Computed values

Crystal	Case	Method	Remark	Binding energy (positive if bound) relative to interstitial H 9.1 Å into the In0.5Ga0.5As (Fermi level at the VBM of In0.5Ga0.5As) [eV]	Binding energy (positive if bound) relative to interstitial H 9.1 Å into the In0.5Ga0.5As (Fermi level at mid-gap of In0.5Ga0.5As) [eV]	Binding energy (positive if bound) relative to interstitial H 9.1 Å into the In0.5Ga0.5As (Fermi level at the CBM of In0.5Ga0.5As) [eV]
As dangling bond (backed by one As, one Ga and one In) with added H near the interface of Al2O3 on As-terminated In0.5Ga0.5As(001)	in the In<sub>0.5</sub>Ga<sub>0.5</sub>As layer, 1.3 Å from its lower arsenic-terminated (001) boundary with Al<sub>2</sub>O<sub>3</sub> (interface 2)	DFT-HSE06	one site in one model; a lower structure may be missing; not checked against measurements	1.15	1.15	1.15